Computed values

Crystal & Symmetry & Theory & Remark & Result \\
\hline
TaCuZn2 & P4/mmm & DFT-HSE06 & - & c$_{13}$ 102.8 GPa; c$_{33}$ 161.7 GPa; c$_{44}$ 107.3 GPa; polycrystalline Poisson's ratio ν (Hill average) 0.283; polycrystalline longitudinal elastic wave velocity v$_l$ 4.575 km/s; polycrystalline shear wave velocity 2.515 km/s \\
VGe$_2$ & P6$_2$22 & DFT-PBEsol & without LO-TO splitting & highest-frequency Γ mode without LO–TO splitting 286 cm⁻¹ \\